Computed values

Compound, Space group, Case, Theory, Result
LaMoN3, P21/m, +1% biaxial strain in the (001) plane, HSE06, lattice constant a 5.843 Å; b 3.914 Å; cell length c 7.809 Å; theoretical density 5.464 g/cm^3; average distance from each atom to its closest neighbor 1.970 Å; shortest La–neighbor distance in the first coordination shell 2.440 Å
Mg-Ta-Pd-Pt compound Mg4Ta2Pd3Pt3, "P4/mmm, No. 123", -, r2SCAN+rVV10, ΔHf -0.68 eV per atom